We ran PBEsol + Landauer transport on the Rh2Si-terminated MnP-type RhSi(101) / 4 atomic planes of hcp Ru(0001) / Rh2Si-terminated MnP-type RhSi(101) junction (listed from the bottom up, matched at 3:12:3 surface cells, strained by up to 2.8%, close-packed rows parallel, the two leads twinned) (remark: the same calculation in r2SCAN missed its lab check on sharp joins of pure metals; an idealized interface; may not be converged; sensitive to the cell, as the crystal has few channels) and found that its RA product is 11.3 fΩ m², its average electron reflection coefficient is 68.2 % and its specific Landauer conductance (per unit area) is 0.06044 ×10¹⁵ S/m². We ran LAK + Landauer transport on the superlattice intrinsic stacking fault on (1 1 1) with displacement vector 1/3[-1 -1 2] in L12 Al3Sc (remark: the same calculation in r2SCAN missed its lab check on pure metals' clean boundaries) and found that its RA product is 0.626 fΩ m², its average electron reflection coefficient is 25.4 % and its specific Landauer conductance (per unit area) is 0.4058 ×10¹⁵ S/m². When the Σ3 (22-1)/(001)[1-10] asymmetric tilt grain boundary in fcc Au is calculated with r2SCAN + Landauer transport (remark: this method missed its lab check), the RA product is 0.199 fΩ m², the R̄ (incident from (22-1) grain) is 15.0 %, the R̄ (incident from (001) grain) is 14.5 % and the specific Landauer conductance (per unit area) is 0.7418 ×10¹⁵ S/m². We ran LDA + Landauer transport on the D022 Al3Ti(112) / 7.3 O atoms per nm² / D022 Al3Ti(112) junction (listed from the bottom up, close-packed rows parallel, the two leads aligned) (remark: the same calculation in r2SCAN missed its lab check on sharp joins of pure metals; an idealized interface; its magnetic state is unsure; a lower structure may exist) and found that its RA product is 1.74 fΩ m², its average electron reflection coefficient is 47.2 % and its specific Landauer conductance (per unit area) is 0.2706 ×10¹⁵ S/m². When the Σ = 3 (55-4)_1/(-1-18)_2 asymmetrical [1-10] tilt boundary in b.c.c. tungsten is calculated with PBEsol with spin–orbit coupling + Landauer transport (remark: the same calculation in r2SCAN missed its lab check), the RA product is 1.42 fΩ m², the R̄ (incident from (55-4) grain) is 52.5 %, the R̄ (incident from (-1-18) grain) is 54.0 % and the specific Landauer conductance (per unit area) is 0.3744 ×10¹⁵ S/m². When the Σ5 (430)/(100)[001] asymmetric tilt grain boundary in fluorite NiSi2 is calculated with LAK + Landauer transport (remark: the same calculation in r2SCAN missed its lab check on pure metals' clean boundaries), the RA product is 3.73 fΩ m², the R̄ (incident from (430) grain) is 66.3 %, the R̄ (incident from (100) grain) is 64.5 % and the specific Landauer conductance (per unit area) is 0.1753 ×10¹⁵ S/m². We ran PBEsol + Landauer transport on the fcc Ir(111) / 4 atomic planes of CsCl-type RuAl(110) / fcc Ir(111) junction (listed from the bottom up, matched at 15:8:15 surface cells, strained by up to 2.2%, close-packed rows parallel, the two leads twinned) (remark: the same calculation in r2SCAN missed its lab check on sharp joins of pure metals; an idealized interface) and found that its RA product is 1.92 fΩ m², its average electron reflection coefficient is 78.4 % and its specific Landauer conductance (per unit area) is 0.4076 ×10¹⁵ S/m². When the NiSi (101) twin boundary (MnP type) is calculated with LAK + Landauer transport (remark: the same calculation in r2SCAN missed its lab check on pure metals' clean boundaries; a lower structure may exist), the RA product is 1.71 fΩ m², the average electron reflection coefficient is 51.5 % and the specific Landauer conductance (per unit area) is 0.3002 ×10¹⁵ S/m². When the Σ21 (541)[-111] symmetric tilt grain boundary in CsCl-type RuAl is calculated with PBEsol + Landauer transport (remark: the same calculation in r2SCAN missed its lab check on pure metals' clean boundaries), the RA product is 0.684 fΩ m², the average electron reflection coefficient is 48.3 % and the specific Landauer conductance (per unit area) is 0.7064 ×10¹⁵ S/m². We ran PBEsol + Landauer transport on the Pd3Si-terminated Fe2P-type Pd2Si(0001) / 7.4 Cl atoms per nm² / Pd3Si2-terminated Fe2P-type Pd2Si(0001) junction (listed from the bottom up, close-packed rows parallel, the two leads aligned) (remark: the same calculation in r2SCAN missed its lab check on sharp joins of pure metals; an idealized interface) and found that its RA product is 7.43 fΩ m², its average electron reflection coefficient is 77.8 % and its specific Landauer conductance (per unit area) is 0.1048 ×10¹⁵ S/m². We ran LAK + Landauer transport on the asymmetric 50.1° grain boundary (2 -3 0)/(-2 8 -7) (Σ39) in L12 Ni3Si (remark: the same calculation in r2SCAN missed its lab check on pure metals' clean boundaries) and found that its RA product is 6.81 fΩ m², its R̄ (incident from (2 -3 0) grain) is 70.1 %, its R̄ (incident from (-2 8 -7) grain) is 70.5 % and its specific Landauer conductance (per unit area) is 0.1032 ×10¹⁵ S/m². We ran r2SCAN + Landauer transport on the C49 ZrSi2(001) / 7.3 Cl atoms per nm² / C49 ZrSi2(001) junction (listed from the bottom up, close-packed rows parallel) (remark: this method missed its lab check on sharp joins of pure metals; an idealized interface; may not be converged; a lower structure may exist) and found that its RA product is 15.8 fΩ m², its average electron reflection coefficient is 85.4 % and its specific Landauer conductance (per unit area) is 0.05413 ×10¹⁵ S/m². When the 56° (-1 1 -10)/(1 0 1) asymmetric grain boundary in C11b WSi2 is calculated with LAK + Landauer transport (remark: the same calculation in r2SCAN missed its lab check on pure metals' clean boundaries; a lower structure may exist; sensitive to the cell, as the crystal has few channels), the RA product is 15.2 fΩ m², the R̄ (incident from (-1 1 -10) grain) is 68.3 %, the R̄ (incident from (1 0 1) grain) is 68.0 % and the specific Landauer conductance (per unit area) is 0.04480 ×10¹⁵ S/m². We ran LAK + Landauer transport on bcc-Mo(110)/H/bcc-Mo(110) with an interfacial H areal density of 7.1 nm⁻² (stacking from bottom to top, close-packed rows parallel) (remark: the same calculation in r2SCAN missed its lab check on sharp joins of pure metals; an idealized interface) and found that its RA product is 0.275 fΩ m², its average electron reflection coefficient is 23.5 % and its specific Landauer conductance (per unit area) is 0.8539 ×10¹⁵ S/m². When the Σ17 (334)[1-10] symmetric tilt grain boundary in bcc Ta is calculated with PBEsol with spin–orbit coupling + Landauer transport (remark: the same calculation in r2SCAN missed its lab check; may include another fault beside the boundary; a lower structure may exist), the RA product is 0.640 fΩ m², the average electron reflection coefficient is 52.9 % and the specific Landauer conductance (per unit area) is 0.8270 ×10¹⁵ S/m². We ran LAK + Landauer transport on an hcp Ru bicrystal boundary of symmetric tilt type, GB plane (40-41), tilt axis [1-210] (remark: the same calculation in r2SCAN missed its lab check) and found that its RA product is 0.613 fΩ m², its average electron reflection coefficient is 47.0 % and its specific Landauer conductance (per unit area) is 0.7670 ×10¹⁵ S/m². When the asymmetric 33.6° grain boundary (-2 -13 5)/(-3 -3 2) (Σ33) in bcc Nb is calculated with LAK + Landauer transport (remark: the same calculation in r2SCAN missed its lab check; a form of nearly equal energy has another resistance), the RA product is 0.589 fΩ m², the R̄ (incident from (-2 -13 5) grain) is 52.7 %, the R̄ (incident from (-3 -3 2) grain) is 51.9 % and the specific Landauer conductance (per unit area) is 0.8880 ×10¹⁵ S/m². We ran PBEsol + Landauer transport on the Σ67 (337)[1-10] symmetric tilt grain boundary in rock-salt ZrN (remark: the same calculation in r2SCAN missed its lab check on pure metals' clean boundaries; a lower structure may exist) and found that its RA product is 2.00 fΩ m², its average electron reflection coefficient is 69.3 % and its specific Landauer conductance (per unit area) is 0.3461 ×10¹⁵ S/m². When the Σ21 (4-21)[11-2] symmetric tilt grain boundary in fcc Ir is calculated with r2SCAN + Landauer transport (remark: this method missed its lab check), the RA product is 0.597 fΩ m², the average electron reflection coefficient is 54.8 % and the specific Landauer conductance (per unit area) is 0.9181 ×10¹⁵ S/m². When the interface between hcp Re(0001) and fcc Rh(111) (lowest layer listed first, strain within 1.3%, close-packed rows parallel) is calculated with r2SCAN + Landauer transport (remark: this method missed its lab check; an idealized interface; it has moments that may be an artifact), the RA product is 1.31 fΩ m², the average electron reflection coefficient, incident from the bottom Re is 65.9 %, the mean electron reflectance for downward incidence from the upper Rh is 75.2 % and the specific Landauer conductance (per unit area) is 0.5397 ×10¹⁵ S/m². We ran r2SCAN + Landauer transport on the bcc molybdenum (110) junction with an approximately 10 Å thick melt-quenched W2B film at the interface (mean over 3 small models, layers listed bottom up, close-packed rows aligned) (remark: this method missed its lab check on sharp joins of pure metals; a learned potential made the glass) and found that its RA product is 2.41 fΩ m². When the CsCl-type RuAl(110) / about 5 Å of melt-quenched TiN / CsCl-type RuAl(110) junction (mean over 3 small models, layers listed bottom up, close-packed rows aligned) is calculated with r2SCAN + Landauer transport (remark: this method missed its lab check on sharp joins of pure metals; a learned potential made the glass; the film has reacted with the leads), the RA product is 5.04 fΩ m². We ran LAK + Landauer transport on the asymmetric 22.6° grain boundary (13 -11 3)/(7 13 -9) (Σ13) in fcc Cu (remark: the same calculation in r2SCAN missed its lab check; a form of nearly equal energy has another resistance) and found that its RA product is 0.187 fΩ m², its R̄ (incident from (13 -11 3) grain) is 19.2 %, its R̄ (incident from (7 13 -9) grain) is 15.9 % and its specific Landauer conductance (per unit area) is 0.9403 ×10¹⁵ S/m². We ran PBEsol + Landauer transport on the fcc Cu(111) / Ta-terminated CuAl2-type Ta2Si(110) junction (layers listed bottom to top, 4:1 commensurate supercell, up to 0.2% strain, close-packed directions misaligned by 29° between successive crystals) (remark: the same calculation in r2SCAN missed its lab check on sharp joins of pure metals; an idealized interface; a lower structure may exist) and found that its RA product is 3.25 fΩ m², its average electron reflection coefficient, incident from the bottom Cu is 81.7 %, its R̄ (incident from the upper Ta2Si) is 50.8 % and its specific Landauer conductance (per unit area) is 0.2036 ×10¹⁵ S/m².